First-principles data

* trigonal Fe₆BSi₂ (P31m): r2SCAN+rVV10 density of electronic states g(E) within roughly 0.4 eV on either side of the Fermi level 0.419 states/eV per atom, spin polarisation of the electronic states near the Fermi level -52.74 %, largest atomic spin magnetic moment 2.476 Bohr magnetons